[rev-vdW-DF2] MoO2(acac)2 adsorbed on Mo(321) precovered with 1.2 acac per nm², 1.67 nm² cell, acac: acetylacetonate: shortest Mo(adsorbate)–Mo(surface) bond length = 2.64 Å, d_min(O–Mo), adsorbate O to surface Mo = 1.97 Å, d_min(C–Mo), adsorbate C to surface Mo = 2.19 Å, d_min(H–Mo), adsorbate H to surface Mo = 1.99 Å, d_max(C-C) within the adsorbate = 1.52 Å, max. Mo-O bond length (adsorbate) = 2.20 Å